Computed values

compound	space group	case	theory	remark	result
In₃N₂P	P3m1	-	r²SCAN	doubtful	orientationally averaged unscreened plasma frequency 1.639 eV; basal-plane Drude plasma energy ħω_p 1.810 eV; intraband plasma frequency ωp (E ∥ c) 1.230 eV; ρλ figure of merit for c-axis transport 132.7 10⁻¹⁶ Ω m²
In₂Sn	Fm3̄m	on the lattice of AuIn2	r²SCAN	-	orientationally averaged unscreened plasma frequency 6.322 eV; direction-averaged ρλ 16.76 10⁻¹⁶ Ω m²
Hf2CO	P-3m1	-	PBEsol	doubtful	orientationally averaged unscreened plasma frequency 3.444 eV
AlB2-type TiB2	P6/mmm	-	r²SCAN	doubtful	orientationally averaged unscreened plasma frequency 3.683 eV; basal-plane Drude plasma energy ħω_p 3.768 eV
rhombohedral antimony	-	at 2 GPa	LDA	-	orientationally averaged unscreened plasma frequency 2.996 eV; basal-plane Drude plasma energy ħω_p 3.400 eV; intraband plasma frequency ωp (E ∥ c) 1.951 eV; direction-averaged ρλ 59.71 10⁻¹⁶ Ω m²; ab-plane ρ × λ 47.77 10⁻¹⁶ Ω m²; ρλ figure of merit for c-axis transport 119.4 10⁻¹⁶ Ω m²
Nb₂Ru₃Ti	P3̄m1	-	PBEsol	-	orientationally averaged unscreened plasma frequency 4.785 eV; basal-plane Drude plasma energy ħω_p 4.534 eV; intraband plasma frequency ωp (E ∥ c) 5.253 eV; direction-averaged ρλ 7.531 10⁻¹⁶ Ω m²; ab-plane ρ × λ 8.089 10⁻¹⁶ Ω m²; ρλ figure of merit for c-axis transport 6.618 10⁻¹⁶ Ω m²
Mo₂NbW	Fm3̄m	-	r²SCAN	-	orientationally averaged unscreened plasma frequency 7.590 eV; direction-averaged ρλ 7.504 10⁻¹⁶ Ω m²; ν_VRH 0.305; longitudinal acoustic velocity (polycrystalline average) 5.896 km/s; transverse sound velocity vt of the polycrystalline aggregate 3.125 km/s; θD from the mean sound velocity 411.2 K
MoV₂	Fd3̄m	-	PBEsol	-	orientationally averaged unscreened plasma frequency 4.395 eV; direction-averaged ρλ 11.74 10⁻¹⁶ Ω m²; ν_VRH 0.342; longitudinal acoustic velocity (polycrystalline average) 6.538 km/s; transverse sound velocity vt of the polycrystalline aggregate 3.203 km/s; θD from the mean sound velocity 445.8 K
Sc3AgN	Pm-3m	-	PBEsol	-	orientationally averaged unscreened plasma frequency 2.274 eV; direction-averaged ρλ 11.07 10⁻¹⁶ Ω m²; ν_VRH 0.336; longitudinal acoustic velocity (polycrystalline average) 5.806 km/s; transverse sound velocity vt of the polycrystalline aggregate 2.888 km/s; θD from the mean sound velocity 376.6 K
D022 NbPd₃	-	-	PBEsol	doubtful: the differences between the cells may be largely numerical noise or rounding	orientationally averaged unscreened plasma frequency 4.466 eV; direction-averaged ρλ 13.20 10⁻¹⁶ Ω m²
Al₄CuRh	I422	-	r²SCAN	-	orientationally averaged unscreened plasma frequency 6.293 eV; basal-plane Drude plasma energy ħω_p 6.742 eV; intraband plasma frequency ωp (E ∥ c) 5.282 eV; direction-averaged ρλ 10.82 10⁻¹⁶ Ω m²; ab-plane ρ × λ 9.671 10⁻¹⁶ Ω m²; ρλ figure of merit for c-axis transport 14.19 10⁻¹⁶ Ω m²
OsSi	Pm-3m	-	PBE	-	orientationally averaged unscreened plasma frequency 6.269 eV; direction-averaged ρλ 15.20 10⁻¹⁶ Ω m²; average vF 8.466 10⁵ m/s